compound  symmetry  system  theory  calculated bandgap [eV]  lab value
AuCuSi  F-43m  (110) surface, 10.1 Å film  DFT (LDA)  0.00  -
KBaHgSb  F-43m  (110) surface, 5.8 Å film  r2SCAN+rVV10  0.95  -
rhombohedral CoAg₂Cu(112̄0) slab  R3m  5.4 Å film  hybrid DFT (HSE06)  0.00  -
NbAuIn  P63/mmc  -  hybrid DFT (HSE06)  0.00  -
tetragonal LaCu₂Zn₄(101) slab  I4/mmm  8.0 Å film  hybrid DFT (HSE06)  0.00  -
BeP2  P41212  (001) surface, 12.7 Å film  HSEsol  2.06  -
rhombohedral LaHfAs₂  R3̄m  -  DFT (PBEsol)  0.00  -
MgHgZn2Te4  I-4  -  DD-RSH-CAM  1.91  -
NaMg2AlS4  I-42m  (100) surface, 6.0 Å film  WC  2.05  -
monoclinic PbCd₂SeTe₂(010) slab  Cm  11.3 Å film  hybrid DFT (HSE06)  1.96  -
tetragonal SrMgAg(100) slab  P4/nmm  4.5 Å film  DFT (PBEsol)  0.00  -
β-diboron trioxide(010) slab  Cmc2₁  9.2 Å film  hybrid DFT (HSE06)  8.46  bulk B2O3 (amorphous): optical gap = 7.2 eV
CaMgNi2In4  Amm2  -  hybrid DFT (HSE06)  0.00  -
Y4Al2O  I4/mmm  -  hybrid DFT (HSE06)  0.00  -
monoclinic KNaCd₂BiSb  Cm  -  DFT (r2SCAN)  0.00  -
ZrPbO4  I41md  (100) surface, 10.4 Å film  DFT (PBEsol)  0.51  -
monoclinic Sc₃Hf₂N₄(001) slab  C2/m  6.7 Å film  HISS  0.00  -
Zr2PbC  P63/mmc  (11-20) surface, 8.4 Å film  hybrid DFT (HSE06)  0.00  -
Zn2CdO3  Cmc21  (110) surface, 10.1 Å film  GLLB-SC  2.27  -
tetragonal ordered Cd₀.₄Zn₀.₆Se  I4̄m2  -  hybrid DFT (HSE06)  1.84  -
rhombohedral Ba₂PdSe(112̄0) slab  R3̄m  9.1 Å film  hybrid DFT (HSE06)  1.05  -
triclinic RbSbF₃Br(010) slab  P1̄  20.4 Å film  HISS  5.31  -
N2S3Cl2  P21  sheet, 3 layers  HSE06+D3  2.39  -
monoclinic Ag₃Au₅Sn₈  C2/m  -  DFT (r2SCAN)  0.00  -